W-O bond breaking by H2O in the water-solvated WO2(OH)-OWO2OH cluster model of WO3, 3 further explicit waters, in pure water, hydrolysis / ωB97M-V/SMD//B3LYP-D4 (remark: this method missed its lab check; the metal has fewer neighbors than in many solids, so may react far more easily than its film; the metal may hold too few waters; ωB97M-V's barriers on metals are below measured ones; forms with a further bridge, which can be much lower, were left out) / gas-phase electronic energy term in the Gibbs free energy barrier ΔG‡ at 25 °C 8.5 kJ/mol / continuum solvation term of the activation Gibbs energy ΔG‡ at 25 °C 47.3 kJ/mol / zero-point component ΔE_ZPE of the Gibbs activation energy at 25 °C -5.9 kJ/mol / thermal enthalpy correction to ΔG‡ (excluding ZPE) at 25 °C -3.9 kJ/mol / activation entropy term −TΔS‡ at 25 °C 6.1 kJ/mol
aqueous cleavage of the B-N bond of B(NH2)(OH)-NHB(NH2)2 (a cluster model of boron nitride) by acid hydrolysis with H3O⁺, 3 further explicit waters, etchant at 1 mol/L, associative path / ωB97M-V/SMD//B3LYP-D4 (remark: this method missed its lab check; probably overstates the barrier, as another protonated group would leave first) / gas-phase electronic energy term in the Gibbs free energy barrier ΔG‡ at 25 °C 60.8 kJ/mol / continuum solvation term of the activation Gibbs energy ΔG‡ at 25 °C -7.2 kJ/mol / zero-point component ΔE_ZPE of the Gibbs activation energy at 25 °C -12.2 kJ/mol / thermal enthalpy correction to ΔG‡ (excluding ZPE) at 25 °C -4.6 kJ/mol / activation entropy term −TΔS‡ at 25 °C 9.0 kJ/mol
wet-etch reaction in which liquid water breaks the Si-Si bond of silicon modeled as a SiH(OH)2-SiH3 cluster, 3 further explicit waters, in pure water, direct path with no adduct / ωB97M-V/SMD//B3LYP-D4 (remark: this method missed its lab check) / gas-phase electronic energy term in the Gibbs free energy barrier ΔG‡ at 25 °C 77.7 kJ/mol / continuum solvation term of the activation Gibbs energy ΔG‡ at 25 °C -35.6 kJ/mol / zero-point component ΔE_ZPE of the Gibbs activation energy at 25 °C 6.4 kJ/mol / thermal enthalpy correction to ΔG‡ (excluding ZPE) at 25 °C -3.3 kJ/mol / activation entropy term −TΔS‡ at 25 °C 48.7 kJ/mol
the aqueous cleavage of the As-O bond of As(OH)2-OAs(OH)2 (a cluster model of the native oxide of a III-V compound of As) by HF with H3O⁺, 3 further explicit waters, etchant at 1 mol/L, its parts already together, direct path with no adduct / ωB97M-V/SMD//B3LYP-D4 (remark: this method missed its lab check) / gas-phase electronic energy term in the Gibbs free energy barrier ΔG‡ at 25 °C -53.2 kJ/mol / continuum solvation term of the activation Gibbs energy ΔG‡ at 25 °C 46.9 kJ/mol / zero-point component ΔE_ZPE of the Gibbs activation energy at 25 °C 4.4 kJ/mol / thermal enthalpy correction to ΔG‡ (excluding ZPE) at 25 °C 2.1 kJ/mol / activation entropy term −TΔS‡ at 25 °C 51.1 kJ/mol
aqueous cleavage of the Sn-O bond of Sn(OH)3-OSi(OH)3 (a cluster model of a silicate of Sn) by water, 3 further explicit waters, in pure water, hydrolysis / ωB97M-V/SMD//B3LYP-D4 (remark: this method missed its lab check; rough, as its top isn't a saddle; the metal has fewer neighbors than in many solids, so may react far more easily than its film; the metal may hold too few waters; ωB97M-V's barriers on metals are below measured ones; forms with a further bridge, which can be much lower, were left out) / gas-phase electronic energy term in the Gibbs free energy barrier ΔG‡ at 25 °C 39.7 kJ/mol / continuum solvation term of the activation Gibbs energy ΔG‡ at 25 °C 0.5 kJ/mol / zero-point component ΔE_ZPE of the Gibbs activation energy at 25 °C 1.3 kJ/mol / thermal enthalpy correction to ΔG‡ (excluding ZPE) at 25 °C -4.3 kJ/mol / activation entropy term −TΔS‡ at 25 °C 8.6 kJ/mol
aqueous cleavage of the Si-H bond of Si-H on the dimer of a nine-atom cage cut from Si(100) and capped with H (a cluster model of silicon) by water, 3 further explicit waters, in pure water, associative path / ωB97M-V/SMD//B3LYP-D4 (remark: this method missed its lab check) / gas-phase electronic energy term in the Gibbs free energy barrier ΔG‡ at 25 °C 136.5 kJ/mol / continuum solvation term of the activation Gibbs energy ΔG‡ at 25 °C -35.5 kJ/mol / zero-point component ΔE_ZPE of the Gibbs activation energy at 25 °C -9.3 kJ/mol / thermal enthalpy correction to ΔG‡ (excluding ZPE) at 25 °C -1.2 kJ/mol / activation entropy term −TΔS‡ at 25 °C 48.2 kJ/mol
oxidative attack of HO2⁻ on the Ge–H bond of the germanium model cluster Ge(GeH3)F2-H in water, 3 further explicit waters, etchant at 1 mol/L, multistep oxidation / ωB97M-V/SMD//B3LYP-D4 (remark: this method missed its lab check; probably too high, as this functional overestimates saddles with a long O-O bond; ωB97M-V's barriers for Ge and SiGe are far above those from measured etch rates) / gas-phase electronic energy term in the Gibbs free energy barrier ΔG‡ at 25 °C 153.4 kJ/mol / continuum solvation term of the activation Gibbs energy ΔG‡ at 25 °C -12.1 kJ/mol / zero-point component ΔE_ZPE of the Gibbs activation energy at 25 °C -14.3 kJ/mol / thermal enthalpy correction to ΔG‡ (excluding ZPE) at 25 °C 1.8 kJ/mol / activation entropy term −TΔS‡ at 25 °C -3.9 kJ/mol
aqueous cleavage of the Zn-O bond of Zn(OH)(H2O)2-OSn(OH)3 (a cluster model of an oxide of In, Ga, Zn or Sn, such as IGZO or ITO) by acid hydrolysis with H3O⁺, 3 further explicit waters, etchant at 1 mol/L, hydrolysis / ωB97M-V/SMD//B3LYP-D4 (remark: this method missed its lab check; a structure keeps a stray imaginary mode; the metal has fewer neighbors than in many solids, so may react far more easily than its film; the metal may hold too few waters; ωB97M-V's barriers on metals are below measured ones; forms with a further bridge, which can be much lower, were left out) / gas-phase electronic energy term in the Gibbs free energy barrier ΔG‡ at 25 °C 20.0 kJ/mol / continuum solvation term of the activation Gibbs energy ΔG‡ at 25 °C -0.2 kJ/mol / zero-point component ΔE_ZPE of the Gibbs activation energy at 25 °C 7.2 kJ/mol / thermal enthalpy correction to ΔG‡ (excluding ZPE) at 25 °C -7.4 kJ/mol / activation entropy term −TΔS‡ at 25 °C 15.7 kJ/mol